DFT results

Q: What does r2SCAN with half a core hole give for an O atom (neighbours Zn at 1.98 Å (which has 4 O), Zn at 2.03 Å (4 O), In at 2.20 Å (5 O), In at 2.24 Å (6 O)) in amorphous In-Zn-O with In:Zn = 1:2 (pristine structure from quench run 6, 1 eV line broadening, absolute energy scale set by the measured peak of ZnO) (remark: not checked against measurements; a learned potential made the glass)?
A: The O K-edge absorption cross section at the 1st of 4 peaks is 1.18 Mb, the cross section at the 2nd of 4 maxima in the O K-edge NEXAFS is 0.98 Mb, the O K-edge XANES peak cross-section (peak 3 of 4) is 0.67 Mb and the peak absorption cross section σ_peak at the oxygen K edge (4th peak out of 4) is 0.43 Mb.